Computed values

[DFT (r2SCAN)] V2WSi6 in C222: elastic stiffness constant C11 = 411 GPa, elastic stiffness constant C12 = 66.6 GPa, elastic stiffness constant C13 = 92.7 GPa, elastic stiffness constant C22 = 418 GPa, elastic stiffness constant C23 = 95.1 GPa, elastic stiffness constant C33 = 478 GPa
[DFT (r2SCAN)] Lu₄Zr₃O₁₂ in P1, #1: elastic stiffness constant C11 = 299 GPa, elastic stiffness constant C12 = 146 GPa, elastic stiffness constant C13 = 144 GPa, elastic stiffness constant C22 = 280 GPa, elastic stiffness constant C23 = 127 GPa, elastic stiffness constant C33 = 262 GPa
[DFT (r2SCAN)] Y₆TeO₁₂ in R3̄, #148: elastic stiffness constant C15 = 3.1 GPa
[DFT (r2SCAN)] Y₅TiN₆ in C2/m, #12: elastic stiffness constant C44 = 135 GPa, elastic stiffness constant C55 = 136 GPa, elastic stiffness constant C66 = 133 GPa, elastic stiffness constant C15 = -0.5 GPa, elastic stiffness constant C25 = -0.7 GPa, elastic stiffness constant C35 = 0.6 GPa
[DFT (r2SCAN)] BaCa2ZnS4 in Cmcm: elastic stiffness constant C11 = 110 GPa, elastic stiffness constant C12 = 39.3 GPa, elastic stiffness constant C13 = 25.5 GPa, elastic stiffness constant C22 = 96.4 GPa, elastic stiffness constant C23 = 32.9 GPa, elastic stiffness constant C33 = 92.9 GPa
[DFT (r2SCAN)] CuGa₃As₂Se₂ in P4̄m2, #115: elastic stiffness constant C11 = 132 GPa, elastic stiffness constant C12 = 27.4 GPa, elastic stiffness constant C13 = 53.3 GPa, elastic stiffness constant C33 = 104 GPa, elastic stiffness constant C44 = 49.4 GPa, elastic stiffness constant C66 = 26.1 GPa
[DFT (r2SCAN)] Ca₂LaSbO₆ in Pc, #7: elastic stiffness constant C11 = 223 GPa, elastic stiffness constant C12 = 108 GPa, elastic stiffness constant C13 = 85.5 GPa, elastic stiffness constant C22 = 228 GPa, elastic stiffness constant C23 = 80.8 GPa, elastic stiffness constant C33 = 215 GPa
[r²SCAN+rVV10] LaPtSb in P63mc: elastic stiffness constant C11 = 178 GPa, elastic stiffness constant C12 = 117 GPa, elastic stiffness constant C13 = 60.7 GPa, elastic stiffness constant C33 = 104 GPa, elastic stiffness constant C44 = 42.7 GPa
[DFT (r2SCAN)] Mg₃Si₉B₃₆C in R3m, #160: elastic stiffness constant C11 = 385 GPa, elastic stiffness constant C12 = 85.3 GPa, elastic stiffness constant C13 = 59.4 GPa, elastic stiffness constant C33 = 343 GPa, elastic stiffness constant C44 = 101 GPa, elastic stiffness constant C14 = -14.6 GPa
[r²SCAN+rVV10] YCu₂Te₃ in C2/m, #12: elastic stiffness constant C46 = 3.2 GPa
[DFT (r2SCAN)] fluorcaphite (SrCa₄(PO₄)₃F): elastic stiffness constant C11 = 157 GPa, elastic stiffness constant C12 = 54.6 GPa, elastic stiffness constant C13 = 60.5 GPa, elastic stiffness constant C33 = 174 GPa, elastic stiffness constant C44 = 45.4 GPa
[DFT (r2SCAN)] CaY₂Cu₂AgIn₃ in Amm2, #38: elastic stiffness constant C44 = 39.4 GPa, elastic stiffness constant C55 = 54.4 GPa, elastic stiffness constant C66 = 54.7 GPa
[DFT (r2SCAN)] LaVGe₃ in P6₃/mmc, #194: elastic stiffness constant C11 = 204 GPa, elastic stiffness constant C12 = 59.4 GPa, elastic stiffness constant C13 = 40.1 GPa, elastic stiffness constant C33 = 143 GPa, elastic stiffness constant C44 = 65.5 GPa
[r²SCAN+rVV10] C2H9N4O4P in Cc: elastic stiffness constant C46 = 0.5 GPa
[r²SCAN+rVV10] C₂₆H₃₈N₆S₂ in P1̄, #2: elastic stiffness constant C44 = 6.9 GPa, elastic stiffness constant C55 = 9.0 GPa, elastic stiffness constant C66 = 8.1 GPa, elastic stiffness constant C14 = 0.2 GPa, elastic stiffness constant C15 = -1.9 GPa, elastic stiffness constant C16 = 4.4 GPa
[r²SCAN+rVV10] C3H12Li2N6O7S in C2/c: elastic stiffness constant C11 = 83.5 GPa, elastic stiffness constant C12 = 23.1 GPa, elastic stiffness constant C13 = 17.4 GPa, elastic stiffness constant C22 = 63.2 GPa, elastic stiffness constant C23 = 15.0 GPa, elastic stiffness constant C33 = 29.8 GPa
[DFT (r2SCAN)] Y₃Ga₅SnO₁₄ in P321, #150: elastic stiffness constant C11 = 187 GPa, elastic stiffness constant C12 = 122 GPa, elastic stiffness constant C13 = 106 GPa, elastic stiffness constant C33 = 312 GPa, elastic stiffness constant C44 = 24.3 GPa, elastic stiffness constant C14 = -5.9 GPa
[DFT (r2SCAN)] Cr3N2 in I4/mmm: elastic stiffness constant C11 = 438 GPa, elastic stiffness constant C12 = 106 GPa, elastic stiffness constant C13 = 48.3 GPa, elastic stiffness constant C33 = 412 GPa, elastic stiffness constant C44 = 103 GPa, elastic stiffness constant C66 = 192 GPa
[r²SCAN+rVV10] CoMnTe₂ in P4̄m2, #115: elastic stiffness constant C11 = 54.1 GPa, elastic stiffness constant C12 = 3.5 GPa, elastic stiffness constant C13 = 10.3 GPa, elastic stiffness constant C33 = 30.6 GPa, elastic stiffness constant C44 = 13.6 GPa, elastic stiffness constant C66 = 18.7 GPa
[DFT (r2SCAN)] BaBi₆O₄(PO₄)₄ in P1̄, #2: elastic stiffness constant C11 = 134 GPa, elastic stiffness constant C12 = 23.9 GPa, elastic stiffness constant C13 = 47.0 GPa, elastic stiffness constant C22 = 113 GPa, elastic stiffness constant C23 = 44.2 GPa, elastic stiffness constant C33 = 99.9 GPa
[DFT (r2SCAN)] Ca₃Zn₃Al in C2/m, #12: elastic stiffness constant C11 = 55.1 GPa, elastic stiffness constant C12 = 39.3 GPa, elastic stiffness constant C13 = 28.8 GPa, elastic stiffness constant C22 = 66.2 GPa, elastic stiffness constant C23 = 21.6 GPa, elastic stiffness constant C33 = 77.8 GPa
[r²SCAN+rVV10] C5H16NO5P in P-1: elastic stiffness constant C11 = 33.9 GPa, elastic stiffness constant C12 = 4.9 GPa, elastic stiffness constant C13 = 19.1 GPa, elastic stiffness constant C22 = 29.3 GPa, elastic stiffness constant C23 = 11.6 GPa, elastic stiffness constant C33 = 43.6 GPa
[r²SCAN+rVV10] Cs4Ga2Se5 in P-1: elastic stiffness constant C24 = 0.6 GPa, elastic stiffness constant C25 = -5.7 GPa, elastic stiffness constant C26 = 3.7 GPa, elastic stiffness constant C34 = 5.4 GPa, elastic stiffness constant C35 = -2.5 GPa, elastic stiffness constant C36 = 3.1 GPa
[r²SCAN+rVV10] C₁₀H₁₆N₂O₈ in P1̄, #2: elastic stiffness constant C11 = 37.7 GPa, elastic stiffness constant C12 = 10.9 GPa, elastic stiffness constant C13 = 20.9 GPa, elastic stiffness constant C22 = 25.0 GPa, elastic stiffness constant C23 = 12.0 GPa, elastic stiffness constant C33 = 62.2 GPa
[DFT (r2SCAN)] CaMg₄In₅ in P4/mmm, #123 (remark: elastically unstable): elastic stiffness constant C11 = 43.2 GPa, elastic stiffness constant C12 = 47.7 GPa, elastic stiffness constant C13 = 34.2 GPa, elastic stiffness constant C33 = 74.3 GPa, elastic stiffness constant C44 = 21.7 GPa, elastic stiffness constant C66 = 21.3 GPa
[r²SCAN+U] Sr₂MnWO₆ in C2/m, #12: elastic stiffness constant C11 = 238 GPa, elastic stiffness constant C12 = 84.0 GPa, elastic stiffness constant C13 = 100 GPa, elastic stiffness constant C22 = 230 GPa, elastic stiffness constant C23 = 93.1 GPa, elastic stiffness constant C33 = 240 GPa
[DFT (r2SCAN)] Mg₁₄CoZn in Amm2, #38: elastic stiffness constant C11 = 81.1 GPa, elastic stiffness constant C12 = 24.2 GPa, elastic stiffness constant C13 = 23.3 GPa, elastic stiffness constant C22 = 70.0 GPa, elastic stiffness constant C23 = 32.8 GPa, elastic stiffness constant C33 = 69.9 GPa
[DFT (r2SCAN)] U₂Rh₂In in P4/mbm, #127: elastic stiffness constant C11 = 158 GPa, elastic stiffness constant C12 = 101 GPa, elastic stiffness constant C13 = 93.8 GPa, elastic stiffness constant C33 = 161 GPa, elastic stiffness constant C44 = 42.5 GPa, elastic stiffness constant C66 = 42.5 GPa
[r²SCAN+rVV10] HfCl4 in P2/c: elastic stiffness constant C44 = 11.3 GPa, elastic stiffness constant C55 = 7.4 GPa, elastic stiffness constant C66 = 7.6 GPa, elastic stiffness constant C15 = 2.9 GPa, elastic stiffness constant C25 = -2.4 GPa, elastic stiffness constant C35 = -7.3 GPa
[r²SCAN+U] Ni₂MnPtO₈ in P2/m, #10: elastic stiffness constant C46 = -14.1 GPa
[DFT (r2SCAN)] Sc₂WC₂ in C2/c, #15: elastic stiffness constant C11 = 356 GPa, elastic stiffness constant C12 = 78.1 GPa, elastic stiffness constant C13 = 109 GPa, elastic stiffness constant C22 = 237 GPa, elastic stiffness constant C23 = 70.0 GPa, elastic stiffness constant C33 = 360 GPa
[DFT (r2SCAN)] ScPdAg2 in Pmmn: elastic stiffness constant C11 = 197 GPa, elastic stiffness constant C12 = 71.4 GPa, elastic stiffness constant C13 = 76.6 GPa, elastic stiffness constant C22 = 219 GPa, elastic stiffness constant C23 = 77.0 GPa, elastic stiffness constant C33 = 179 GPa